GFN1-xTB (tight binding) gives γ-CuI in F-43m (-2% biaxial strain in the (111) plane) an effective mass of electrons of 0.16 m_e. In the lab, unstrained CuI (F-43m) shows an electron mass of 0.3 m_e (from emission band temperature shift, exciton-electron collision emission).